DFT results

formula  space group  case  method  remark  result
Li17MnHfTa17O36  Cm  -  r2SCAN  the magnetic order is undecided  net magnetic moment μ 0.07 Bohr magnetons per atom
SiAsSe  Pnna, orthorhombic  -  HSE06+D3  -  ΔH_f -0.28 eV/atom
monoclinic TaTe2  C2/m, monoclinic  -  r²SCAN+rVV10  -  bulk modulus B_0 41 GPa
Hf2ZrCN2  P4/nmm, tetragonal  (0 0 1) surface plane, slab: large  r2SCAN  -  r2SCAN-calculated adsorption energy E_ads for CO -0.80 eV
TiSnF8  P2_1, monoclinic  (0 0 1) surface plane  r²SCAN+U+rVV10  -  surface formation energy 0.11 J m⁻²
HgCdZn(SH)S2Cl  Pm, monoclinic  -  HSE06+D3  -  computed min. direct gap 2.52 eV; computed band gap with SOC 2.51 eV; volumetric mass density 4.88 g/cm³; formation energy ΔE_cp relative to the most competing phases 40 meV atom⁻¹
NdScO3  Pnma, orthorhombic  -  r2SCAN  -  bulk modulus B_0 174 GPa
LiScIr4Si4  P4/mmm, tetragonal  -  PBEsol  -  volume 15.6 Å³ per atom
Bi4Ti3O12  Cc  (711) surface  r2SCAN  -  NH3 adsorption energy (ΔE_ads) at a cationic metal or metalloid center -1.29 eV
Tc3C2  P-6m2, hexagonal  -  r2SCAN  -  shear modulus 232 GPa; modulus of elasticity in tension 577 GPa
MnIn4ON4  Cmc2_1, orthorhombic  (0 1 0) surface plane  PET-MAD  -  adsorption energy of intact CH4 from a machine-learned potential, with geometries optimized by the same potential -0.32 eV
Sc6Rh8Pb3  P4/mmm, tetragonal  (0 0 1) surface plane  r2SCAN  -  non-dissociative H2O adsorption energy with the r2SCAN functional -0.11 eV
CsTaWN4  P-3m1, trigonal  -  r²SCAN+rVV10  -  net magnetic moment μ 0.00 Bohr magnetons per atom
TlTaF8  P-1, triclinic  (1 0 0) surface plane  r²SCAN+rVV10  -  semilocal IP 10.60 eV; semi-local DFT electron affinity (EA) 6.67 eV
LiCdAlP2  P-4m2  -  r2SCAN  -  net magnetic moment μ 0.00 Bohr magnetons per atom
Sc2RuPd  Pmma, orthorhombic  -  r2SCAN  -  computed band gap 0.00 eV
BaAc9Ge2Se8  P4/nmm  -  r2SCAN  -  shear modulus 33 GPa; modulus of elasticity in tension 84 GPa
Sc10Zr5Ru10Ag9Si  I4, tetragonal  (0 0 1) surface plane, slab: large  BEEF-vdW, on RPBE's structures  -  H adsorption energy (BEEF-vdW) -0.08 eV; BEEF-vdW adsorption energy of CO -0.25 eV; BEEF-vdW adsorption energy difference E_ads(H) − E_ads(CO) 0.17 eV
Sr2IrSbO6  P21/c  (101) surface  r2SCAN  -  surface formation energy 1.08 J m⁻²
BeThN2  Pnma, orthorhombic  -  DD-RSH-CAM with spin-orbit coupling  -  computed E_g^dir − E_g (DD-RSH-CAM) 0.25 eV
LiCuMgSe2  P3m1, trigonal  -  r2SCAN  -  ΔH_f -1.01 eV/atom
wolframite-type InNbO4  -  neutral O vacancy (VO), O-rich conditions  r2SCAN  -  ΔE_f 4.73 eV
MgHf2N3  Pnma, orthorhombic  -  r2SCAN  -  ΔH_f -1.77 eV/atom
Hf18Si19  Pmmn, orthorhombic  -  r2SCAN  -  computed band gap 0.00 eV
Zr2TiC2  P-3m1, trigonal  -  r²SCAN+rVV10  -  volumetric mass density 5.89 g/cm³; formation energy ΔE_cp relative to the most competing phases 107 meV atom⁻¹; E_coh per atom 7.26 eV/atom; N(E_F) 0.45 per eV per atom
Cs6Tl2YTe4F23  C2/m, monoclinic  -  r²SCAN+rVV10  -  volumetric mass density 4.97 g/cm³; formation energy ΔE_cp relative to the most competing phases 69 meV atom⁻¹; E_coh per atom 3.91 eV/atom
Ti4Pd20AgAu11In4  P-1, triclinic  -  r2SCAN  -  shear modulus 46 GPa; modulus of elasticity in tension 125 GPa
CsCl-type LiPd  -  (2 1 0) surface plane  r2SCAN  -  workfunction 3.69 eV
AcTh3Ru4  Pm, monoclinic  -  r2SCAN  -  net magnetic moment μ 0.00 Bohr magnetons per atom
TaZn2Ga  P4/mmm, tetragonal  (1 1 1) surface plane  r2SCAN  -  workfunction 4.71 eV
Hf3Zr2Si4  P41212  -  r2SCAN  -  volume 18.0 Å³ per atom
Pt3Bi5Se  P31m, trigonal  -  r²SCAN+D4  -  volume 25.3 Å³ per atom